Calculated properties

Within r2SCAN meta-GGA, Ta₄NiGe (space group P4/mcc) is found to have a plasma energy of 2.48 eV, a root-mean-square Fermi velocity of 2.48 ×10⁵ m/s, a ρ_0 × λ of 22.1 ×10⁻¹⁶ Ω m², a minimum unscreened plasma frequency of 2.03 eV, an ω_p,max of 3.19 eV and a ρλ product along the best axis of 14.8 ×10⁻¹⁶ Ω m². Within r2SCAN meta-GGA, Ni7Pt5 (space group P2) is found to have a plasma energy of 4.78 eV, a root-mean-square Fermi velocity of 3.79 ×10⁵ m/s, a ρ_0 × λ of 9.96 ×10⁻¹⁶ Ω m², a minimum unscreened plasma frequency of 4.12 eV, an ω_p,max of 5.49 eV and a ρλ product along the best axis of 8.46 ×10⁻¹⁶ Ω m². Within r2SCAN meta-GGA, LaIrSiN (space group P4/nmm) is found to have a plasma energy of 3.84 eV, a root-mean-square Fermi velocity of 6.01 ×10⁵ m/s, a ρ_0 × λ of 20.3 ×10⁻¹⁶ Ω m², a minimum unscreened plasma frequency of 3.76 eV, an ω_p,max of 4.01 eV and a ρλ product along the best axis of 20.1 ×10⁻¹⁶ Ω m². Y₅Se₂S₅ (space group C2/m) was studied in r2SCAN meta-GGA, where its plasma energy equals 2.10 eV, its root-mean-square Fermi velocity equals 5.74 ×10⁵ m/s, its ρ_0 × λ equals 66.2 ×10⁻¹⁶ Ω m², its minimum unscreened plasma frequency equals 0.84 eV, its ω_p,max equals 3.27 eV and its ρλ product along the best axis equals 28.1 ×10⁻¹⁶ Ω m².